{"compound": "zinc-blende SiGe", "space_group": "F-43m", "system": "Cd on Si's site, an ordered alloy, charge -1, spin 1/2, about Cs symmetry, nucleus: Ge with 4 Si at 2.39 to 2.40 Å, 3.79 Å from the atom with the most spin", "method": "DD-PBE0 on HSE06 geometries", "remark": "sensitive to the k-mesh; the isotropic part lacks core polarization", "isotropic component of the germanium-73 hyperfine tensor [MHz]": -5.49, "anisotropic ⁷³Ge hyperfine coupling constant b (A∥ = a + 2b) [MHz]": -1.85}